Calculations on the etch step (*O)3Si(NH2) + HF(g) + NH3(g) → (*O)2SiF(NH2) + *OH + NH3(g) (HF breaking the Si-O back bond, with NH3 as the proton's relay) on α-cristobalite SiO2(101) with 4.9 NH2 per nm² (supercell cross-section 1.63 nm²) with HSE06-D3(BJ)//r²SCAN+rVV10 with a ωB97M-V cluster correction (remark: not checked against measurements; a better way to the gas may need less; the surface is metastable, as it has a lower form) yield a desorption energy E_des of the volatile product of 0.35 eV.